Calculated properties

non-crystalline In-Ga oxide of metal composition In:Ga = 1:1, O atom (bonded to 2 In and 2 Ga; to 1 In and 2 Ga without the defect; 2.81 Å from the defect) at an O vacancy (charge +2; the missing O was bonded to 1 In and 2 Ga; nearest metals Ga at 1.8 Å, Ga at 2.3 Å, In at 2.5 Å, In at 3.1 Å and In at 3.4 Å)
functional: HSE06 on r2SCAN geometries
remark: such values missed their lab check; a learned potential made the glass
oxygen-17 quadrupolar coupling C_Q: -2.43 MHz

elementary step Ni(acac)2* + O* → Ni(acac)* + CH$_3$C(O)$_2$CHC(CH$_3$)O* (acac = acetylacetonate) on Ni(111), acac: acetylacetonate
functional: harmonic transition-state theory on RPBE//rev-vdW-DF2
log10 of the site-normalized forward rate constant in s⁻¹ at unit coverages, 200 °C: -0.1
log10 of the site-normalized forward rate constant in s⁻¹ at unit coverages, 300 °C: 2.4
log10 of the site-normalized forward rate constant in s⁻¹ at unit coverages, 400 °C: 4.2
log10 k$_b$ (s⁻¹ per site, unit coverages) at 300 °C: 1.9

non-crystalline In-Ga oxide of metal composition In:Ga = 1:5, Ga atom (bonded to 4 O; 3.40 Å from the defect) at an O vacancy holding one H (charge -1; as H on metal; the missing O was bonded to 1 In and 2 Ga; nearest metals Ga at 1.6 Å, In at 1.7 Å, Ga at 2.2 Å, Ga at 3.3 Å and In at 3.4 Å)
functional: r²SCAN
remark: not checked against measurements; a learned potential made the glass; metals trap two of the electrons, and in HSE06 such forms are almost never as stable as charge +1; includes a lasting rearrangement of the glass; without the cell's charged background, about 0.2 eV higher per unit of positive charge; with the core hole its sign may differ
Ga 1s binding energy shift in the initial-state approximation, relative to the Ga mean in the pristine film: 0.01 eV
initial-state Ga 1s core-level binding energy shift relative to the same atom in the defect-free structure: 0.12 eV

H at the Σ3(111)[1-10] symmetric tilt CTB of fcc Ir, interstitial, 5.21 solute atoms/nm²
functional: PBEsol + Landauer transport
remark: the same calculation in r2SCAN missed its lab check on pure metals' clean boundaries; the solute hardly binds there; the solute's site lies off the boundary plane; may not be converged
excess specific resistance relative to the clean boundary: 0.0251 fΩ m²
RA product: 0.122 fΩ m²
electron reflection coefficient R (mean): 18.9 %
Landauer G/A: 1.551 ×10¹⁵ S/m²

non-crystalline Ga-Zn oxide of metal composition Ga:Zn = 1:1, O atom (neighbours Ga at 1.85 Å (which has 4 O), Ga at 1.96 Å (5 O), Zn at 2.01 Å (4 O), Ga at 2.18 Å (5 O)), no defects, quench #5
functional: r2SCAN ΔSCF
remark: not checked against measurements; a learned potential made the glass
O 1s core-level binding energy shift relative to the O average in the defect-free film: 0.24 eV

wet-chemical oxidation of the Ge-Ge bond in a GeH$_2$(GeH$_3$)-GeH$_3$ cluster representing germanium by aqueous HO$_2$⁻, one-step oxidation, [etchant] = 1 M, 4 extra explicit H2O
functional: ωB97M-V/SMD//B3LYP-D4
remark: this method missed its lab check; probably too high, as this functional overestimates saddles with a long O-O bond
electronic energy of the transition state relative to the separated reactants (2 Ge-O bonds form, Ge-Ge breaks, O-O breaks and H transfer): 74.8 kJ/mol

adsorbate-free Mo(110), Co atom (bonded to H and 4 C, and to 3 Mo of the surface) of intact adsorbed dicobalt hexacarbonyl tert-butylacetylene, θ = 0.65 nm⁻²
functional: r2SCAN ΔSCF on r2SCAN+rVV10 geometries
remark: not checked against measurements; partly dissociated, with a bond stretched by over 18%; less sure for a transition metal in a compound
core-level Co 2p3/2 binding-energy shift (relative to Co bonded to 5 C and Co in gaseous CCTBA, after adding the adsorbate-free surface's work function): -2.96 eV
initial-state part of the Co 2p3/2 shift (relative to Co bonded to 5 C and Co in gaseous CCTBA, after adding the adsorbate-free surface's work function): -0.59 eV
final-state (screening) part of the Co 2p3/2 shift (relative to Co bonded to 5 C and Co in gaseous CCTBA, after adding the adsorbate-free surface's work function): -2.37 eV

wurtzite zinc monoxide (P6$_3$mc), Pd on the Zn site (Pd$_{Zn}$), charge +2, spin 1, about C3v symmetry, nucleus: Zn with 4 O at 1.92 to 2.06 Å, 3.02 Å from the atom with the most spin, mean of 3 alike
functional: HSE06
remark: the isotropic part lacks core polarization
isotropic hyperfine coupling constant of ⁶⁷Zn: -2.78 MHz
b(⁶⁷Zn) (hyperfine convention A∥ = a + 2b): 0.06 MHz

bond scission SiH$_2$I$_2$* → SiHI$_2$* + H* on the δ-Ni$_2$Si(100) slab (b < a < c) terminated in Ni and precovered with 22.9 Ni per nm², cell cross-section 1.05 nm^2
functional: RPBE//rev-vdW-DF2
remark: the saddle is mainly another motion than the bond's breaking; it binds differently on the clean surface; further bonds break past the saddle
change in transition-state energy from the clean surface, with both energies relative to the gas: 1.26 eV

α-PdCl2(110), reaction Pd* + Cl* + Hhfac(g) → Pd(hfac)* + HCl(g) at a top Pd atom (originally bonded to 4 Cl), 1.55 nm² cell
functional: rev-vdW-DF2//r2SCAN+rVV10
remark: not checked against measurements
energy of reaction for ligand uptake: 1.18 eV

elemental ruthenium (Ru) (P6$_3$/mmc), S_Ru at a basal <a>-type edge dislocation, slip vector 1/3⟨11-20⟩, slip plane (0001), line sense along ⟨1-100⟩, linear defect density 1 per 9.3 Å
functional: RPBE on PBEsol geometries
remark: the same calculation in r2SCAN missed its lab check in other metals
binding energy to the dislocation (positive = attractive): 2.65 eV

substitutional Ga on the Ta site in amorphous TaB$_2$, average over sites
functional: r²SCAN
remark: not checked against measurements; a learned potential made the glass; sites were chosen for an easy hop of the host's atom
vacancy-mediated migration barrier into an adjacent Ta vacancy: 0.29 eV

reaction Ni(tmeda)Cl* + Al(CH3)2Cl2* → Ni(tmeda)(CH3)Cl* + Al(CH3)Cl2* on Al-terminated Ni2Al3(10-11), tmeda: tetramethylethylenediamine
functional: harmonic transition-state theory on RPBE//rev-vdW-DF2
remark: the barrier may be far too high, as the path may not begin at the reactant's lowest pose; further bonds break past the saddle
log10 of the site-normalized forward rate constant in s⁻¹ at unit coverages, 200 °C: -11.7
log10 of the site-normalized forward rate constant in s⁻¹ at unit coverages, 300 °C: -7.6
log10 of the site-normalized forward rate constant in s⁻¹ at unit coverages, 400 °C: -4.7

MoOBr adsorbed on Si-terminated Mo3Si(110) precovered with 11.8 O per nm², 1.35 nm² cell
functional: rev-vdW-DF2
remark: the surface itself rearranges; the layer rearranges into a higher form than its reference, and a lower one may exist; the layer has a lower arrangement that the search missed
shortest Mo-Si distance (adsorbate Mo, surface Si): 2.35 Å
minimum Mo(ads)-Mo(surf) bond distance: 2.83 Å
shortest O-Si distance (adsorbate O, surface Si): 1.67 Å
shortest O-Mo distance (adsorbate O, surface Mo): 2.29 Å
Mo-Br bond length of the adsorbed species: 2.40 Å
Mo-O bond length of the adsorbed species: 2.02 Å

the reaction RhF6* → RhF5* + F* on Al/Rh-terminated RhAl(110) precovered with 15.8 Rh per nm², 1.01 nm² cell
functional: r2SCAN+rVV10//rev-vdW-DF2
remark: the same calculation in rev-vdW-DF2 missed its lab check on clean surfaces' barriers; the surface itself rearranges
transition-state level on the energy profile, with the gas-phase reactant as zero: -4.84 eV

aminated monoclinic HfO2(001), with 3.8 bridging NH2 and 3.8 bridging OH per nm², after adding 3.8 HF per nm², one impact of a neutral 25 eV Ar atom, perpendicular impact on a slab at 0 K, lateral offsets of 0.12 Å from F lying 0.3 Å above the uppermost host atom and 1.94 Å from Hf lying 0.8 Å below it, depth positive below that atom
functional: r2SCAN molecular dynamics
remark: the total energy wasn't well conserved; one trajectory, not a mean
E$_{kin}$,slab(t = 292 fs): 7.66 eV
E$_{kin}$,slab(t = 373 fs): 6.60 eV

β-Si3N4(0001) with 6.0 F and 6.0 NH per nm², etch step (*N)SiF3 + H(g) → *NH + SiF3(g) (H• breaking the last Si-N back bond, from the N side; once the site has reacted with 2 HF), 1.50 nm² cell
functional: r2SCAN+rVV10
remark: not checked against measurements
ΔE (separated reactants → separated products): 0.25 eV

interstitial O near the a-Al$_2$O$_3$/a-SiO$_2$ interface, 3.4 Å deep in a-Al$_2$O$_3$ from interface 1, 1 O + 1 Si bonded in charge state +1, 2 Si bonded in charge state -2
functional: TASK
remark: one site in one model; one charge is only metastable; includes a wider rearrangement of the stack; the defect moves or rebonds away from this site; not converged with the cell's size; an unsure charge correction; its depth differs with its charge; the same calculation in HSE06 missed its lab check
ε(-1/-2) − E$_{VBM}$, a-Al$_2$O$_3$: -1.51 eV

near-interface V_O–H complex for SiO$_2$ on Si$_{0.75}$Ge$_{0.25}$(001) pseudomorphically strained to Si, z = 0.4 Å into amorphous SiO$_2$, with z = 0 at interface 1
functional: TASK
remark: one site in one model; its depth differs with its charge; the same calculation in HSE06 missed its lab check
Fermi level position above the Si$_{0.75}$Ge$_{0.25}$ VBM where the stable charge state changes between +1 and 0: 0.11 eV

gaseous Cu(PMe3), name: (trimethylphosphine)copper
functional: binary-encounter-Bethe (BEB) theory on G0W0 levels//ωB97X-D3(BJ)
remark: not checked against measurements
peak total electron-impact ionisation cross-section: 18.3 Å²
incident electron energy at maximum ionization cross section: 72 eV

oxygen atom transfer between MoBr$_4$ and N$_2$O to give MoOBr$_4$ and N$_2$ in the gas phase
functional: PW6B95-D3(BJ)//ωB97X-D3(BJ)
remark: the same calculation in ωB97M-V missed its lab check on activation energies; spin-contaminated; a far lower saddle may exist
activation enthalpy at 298 K relative to the separated reactants on the singlet surface: 133.5 kJ/mol

SnS-type monolayer of Si$_2$SSe (Si and S above, Si and Se below), homogeneous switching at fixed cell
functional: PBEsol
remark: not checked against measurements; the gap closes away from the polar form, so it's sensitive to the k-mesh
polarisation switching barrier: 351.08 meV per 4-atom cell

Au_i in amorphous SiO$_2$, defect charge +3, energetically preferred site of each cell, arithmetic mean over cells
functional: r²SCAN
remark: this method missed its lab check; a learned potential made the glass; charge or spin leaves the guest in some cells; an electronic state is unsure
d$_{NN}$ of Au: 1.99 Å

O_i near the SiO$_2$/4H-SiC interface, polar (0001) and (000-1) faces, 0.3 Å into 4H-SiC from interface 1, Si face (0001) of 4H-SiC against SiO$_2$, bonded to 1 C + 1 Si at charge 0 and to 4 Si at charge -2
functional: r²SCAN
remark: one site in one model; shallow levels aren't counted
stable charge state across the 4H-SiC band gap: 0.00 e